Calculated properties

half-Heusler yttrium platinum bismuthide, under uniaxial strain of +2% in the [111] direction
functional: RPBE
volume: 26.3 Å³ per atom

CoPtPdNi (Pm)
functional: PBEsol
shortest distance from Ni to its first shell of neighbours: 2.582 Å
longest distance from Ni to its first shell of neighbours: 2.739 Å